First-principles data

[PET-OMAD-S (machine-learned potential)] Li₂AgF₃ (space group P3̄m1, No. 164), pressure: 6 GPa: volume per atom = 9.2 Å³/atom
[HLE17] C₆H₈As₂ (space group P2₁/c, No. 14), pressure: 8 GPa: CBM effective mass = 0.71 m₀
[PET-MAD-S 1.6+D3(BJ) (machine-learned potential)] C₉H₁₁NO₃ (space group P1, No. 1): lowest optical phonon frequency at Γ (imaginary shown as negative) = 83.66 1/cm
[r2SCAN] Sc₃SbIn₂F₁₄ (space group Imm2, No. 44), pressure: 5 GPa: volume per atom = 14.3 Å³/atom
[rSCAN] bcc Ar: CBM effective mass = 0.61 m₀ [expt.: Ar (solid, Fm-3m): electron mass 0.5 m_e (from Wannier series of Xe impurity, impurity exciton spectra)]
[GW (G0W0@r²SCAN)] α-SeO₂, uniaxially strained by -1.2% along [100]: photon energy at which the absorption coefficient reaches 10 μm⁻¹ = 5.785 eV, R(589 nm) = 10.86 %, index of refraction n for 589 nm light = 1.983, extinction coefficient k at 589 nm = 0.000, index of refraction n for 193 nm light = 2.889, extinction coefficient k at 193 nm = 0.834 [expt.: unstrained SeO2 (P42/mbc): refractive index 1.76 (at 589 nm)]
[HSE06] NiTaNb₂W₄ (space group C2/m, No. 12): density of states within about 0.2 eV of the Fermi energy = 0.593 states/eV per atom
[PBEsol] Ti₂CuAl₃ (space group P6₃/mmc, No. 194): net magnetic moment μ = 0.10 μ_B/atom
[SevenNet-l3i5 (machine-learned potential)] Ru₂Al₃ (space group I4/mmm, No. 139), uniaxially strained by +0.75% along [100]: volume per atom = 13.8 Å³/atom
[DD-RSH-CAM] C₁₈H₁₆N₂S₄ (space group P1̄, No. 2): calculated band-gap energy = 2.42 eV
[LDA] BiInSb₂Te₆ (space group C2, No. 5), Imm2 ordering, 42% unlike pairs (remark: doubtful: it includes the strain energy of another functional's geometry): E − E(Imm2 order, 67% unlike pairs) = -2.736 meV per atom
[PBEsol+DMFT] Fe₇Al₂ (space group P3̄m1, No. 164), pressure: 5 GPa: largest paramagnetic-state d-shell local moment at long times = 2.193 μ_B, largest unscreened (instantaneous) d-shell local moment = 2.523 μ_B